Relaxed structures from a DFT study of the aqueous cleavage of the Sn-O bond of Sn(OH)3-OIn(OH)2(H2O) (a cluster model of an oxide of In, Ga, Zn or Sn, such as IGZO or ITO) by H2O2 (keeping its O-O bond); 3 further explicit waters

They can include metastable forms and fragments. Learned potentials proposed many of the starting structures.

An intermediate (15 H, 1 In, 12 O and 1 Sn atoms, singlet), relaxed in B3LYP-D4 in a continuum of water:
29
pbc="F F F"
O -2.559 -0.165 0.22
In -0.821 -0.042 1.637
O -1.702 -0.675 3.385
O 1.35 -0.027 2.316
O 0.004 1.074 0.002
Sn 0.625 0.354 -1.922
O -0.116 2.014 -2.854
O 2.429 1.285 -1.456
O 1.261 -0.457 -3.695
O 1.503 -1.318 -0.83
O 2.57 -0.837 0.04
O -1.165 -0.701 -1.872
O -0.229 -2.075 0.883
O -1.25 2.059 2.448
H -3.174 -0.886 0.432
H -1.636 -1.64 3.442
H 1.884 -0.345 1.532
H 1.53 -0.651 3.039
H -1.083 1.966 -2.906
H 3.012 1.289 -2.231
H 1.766 -1.267 -3.523
H 0.627 1.744 0.323
H 2.812 0.023 -0.421
H -2.125 -0.401 -0.677
H -1.571 -0.732 -2.751
H 0.473 -1.875 0.162
H -0.963 -2.519 0.428
H -1.468 2.713 1.762
H -1.982 2.092 3.087

The products' complex (15 H, 1 In, 12 O and 1 Sn atoms, singlet), relaxed in B3LYP-D4 in a continuum of water:
29
pbc="F F F"
O 0.185 1.467 1.722
In 0.968 -0.433 2.079
O -1.009 -1.443 1.622
O 1.217 -1.333 3.9
O 1.625 -1.086 0.205
Sn -1.203 0.534 -2.041
O 0.913 0.794 -1.38
O -3.228 0.446 -2.241
O -0.559 -0.393 -3.735
O -0.198 -2.205 -1.378
O -1.219 -1.275 -0.947
O -1.072 2.412 -2.789
O 3.106 0.42 2.439
O -1.531 1.508 -0.107
H -0.189 1.855 2.528
H -1.18 -1.346 0.626
H 3.335 1.149 1.838
H 0.432 -1.864 4.102
H 1.517 0.866 -2.137
H -3.543 -0.454 -2.062
H -0.232 -1.273 -3.487
H 0.574 -1.933 -0.804
H 3.235 0.776 3.335
H 1.281 0.053 -0.774
H -1.758 -1.021 2.072
H -2.38 1.248 0.287
H 2.564 -1.324 0.193
H -0.842 2.38 -3.73
H -0.811 1.473 0.663

The reactants' complex (15 H, 1 In, 12 O and 1 Sn atoms, singlet), relaxed in B3LYP-D4 in a continuum of water:
29
pbc="F F F"
O -2.718 -0.619 -0.192
In -1.335 -0.189 1.541
O -2.801 0.146 2.919
O 0.197 0.584 3.035
O -0.385 1.174 0.208
Sn 0.449 0.791 -1.723
O -1.532 0.481 -2.21
O 2.247 0.834 -0.713
O 1.214 0.136 -3.501
O 2.437 -0.025 1.734
O 2.427 -1.464 1.635
O 0.369 2.777 -2.184
O -0.158 -1.872 1.158
O 0.503 -1.417 -1.283
H 1.24 3.186 -2.061
H -3.661 -0.089 2.537
H 1.096 0.394 2.636
H 0.173 0.131 3.893
H -1.607 -0.017 -3.039
H 2.964 0.496 -1.271
H 1.26 0.879 -4.123
H 0.169 1.808 0.689
H 1.453 -1.675 1.521
H -3.598 -0.224 -0.075
H -2.324 -0.206 -1.04
H 2.367 0.289 0.767
H -0.592 -2.716 1.355
H -0.084 -1.91 -1.879
H 0.23 -1.683 -0.335
